Simulation summary

crystal, system, functional, remark, result
Si substituting for Ti at the asymmetric 82° grain boundary (-1 3 -2)/(-1 0 1) in C54 TiSi2, "lowest arrangement found, 9.93 antisite atoms per nm², with a the shortest axis and c the longest", LAK + Landauer transport, the same calculation in r2SCAN missed its lab check on pure metals' clean boundaries; includes any change in the boundary's own structure; a lower structure may exist, change in specific resistance relative to the clean grain boundary 1.5 fΩ m²
clean Mo(110), "surface Mo atom (bonded to 10 Mo, and to C of the adsorbate; level with the adsorbate-free surface's top heavy atom) beside intact adsorbed HCOOH, at a coverage of 0.89/nm²", r²SCAN ΔSCF on r²SCAN+rVV10 geometries, -, "Mo 3d5/2 BE (vs. EF, one-point calibration to experiment) 227.60 eV; Mo 3d5/2 chemical shift referenced to the substrate's own Mo 3d5/2 line -0.29 eV; initial-state contribution to the substrate-referenced molybdenum 3d5/2 binding-energy shift -0.18 eV; ΔBE_final(Mo 3d5/2) vs. substrate peak -0.11 eV"